Formula  Symmetry  System  Theory  Remark  Theoretical E_gap [eV]  lab value
InZnSiN3  Cc, #9  -  HSE06  -  2.89  -
NaTaF6 (sodium hexafluorotantalate)  Fm-3m, #225  +1% isotropic strain within the (111) plane  DD-r2SCANH  -  13.08  -
GaCdTiMg  Pmmm, #47  at the lattice parameters of MgTiZnGa  HSE06  -  0.00  -
Hg2Zn3Se4Te  R3m  at 6 GPa  HSE06  -  0.85  -
Cu3Co5  R-3m, #166  +2.25% (0001) biaxial strain, out-of-plane dimension fixed  BEEF-vdW  -  0.00  -
Ru2VTi3Si4  Amm2, #38  -  vdW-DF  -  0.00  -
NaSrHgBi  F-43m  -  HSE03  -  0.52  -
MoV2O8  Cmm2, #35  +1% isotropic strain within the (010) plane  GW (G0W0 from r2SCAN)  -  2.08  -
double perovskite RuLa2LiO6  -  -2.4% isotropic strain within the (001) plane  PBEsol  doubtful: the gap is so narrow that the bands may be crossed or inverted  0.11  -
InRh2Mn  P4/mmm, #123  +2% isotropic strain within the (001) plane  HSE06  -  0.00  -
AgTbLa2  I4/mmm, #139  -  HSE03  -  0.00  -
RhZrHf4  P4/mmm, #123  +1% [001] uniaxial strain  PBEsol  -  0.00  -
MnPd  P4/mmm  -  PBEsol+SOC  not the ground state  0.00  -
As2S3 (diarsenic trisulfide)  Pnma, #62  at the lattice parameters of As2Se3  LDA (VWN)  -  0.78  unstrained As2S3 (amorphous): optical gap 2.27 eV
TiSn2Pt2Se10  C2/m  -  LDA  -  0.00  -
Al8PtAgGd2Ge4  C2/m, #12  -  HSE06  -  0.00  -
Al2In4P5As  P3m1, #156  +0.8% isotropic strain within the (0001) plane  HSE06  -  1.56  -
Zn4CuPt  C2/m, #12  -  r2SCAN+SOC  -  0.00  -
CrNi3Se2S2  Cmm2  -  optB86b-vdW  -  0.00  -
Fe4STe3  P4mm, #99  +1.5% isotropic strain within the (001) plane  MGGAC  -  0.00  -
InPd3Mg4  P4/mmm, #123  +2.4% [001] uniaxial strain, lateral dimensions fixed  PBEsol  -  0.00  -
Rh2I5Br  Cm, #8  -  rev-vdW-DF2  -  0.83  -
InSbS2  C2/m, #12  at the lattice parameters of InSbSe2  HSE06  -  0.94  -
W3MoS7Te  P3m1  -  rev-vdW-DF2  -  0.40  -
Sm2Cu2In  Cmmm  on the lattice of Sm2Ni2In  SOGGA11  -  0.00  -
MgCd5Se4Te2  P3m1, #156  -  SOGGA  -  0.20  -
Mo3SnS7Te  P3m1, #156  shear strain of +3% between the [1-100] and [0001] directions  rev-vdW-DF2  -  0.00  -
Ga2Ru3Mo3  R3m, #160  +3% (0001) biaxial strain, out-of-plane dimension fixed  mBEEF  -  0.00  -
CdPbF4  P4/mmm, #123  -  DD-r2SCANH  -  6.11  -
Cs6OSe2  P-3m1  at 1.5 GPa  RS-DDH  -  3.53  -
RhPt5Cu4  P4/mmm  -  SOGGA  -  0.00  -
Ru5TaSi4  P4/mmm, #123  -  r2SCAN+SOC  -  0.00  -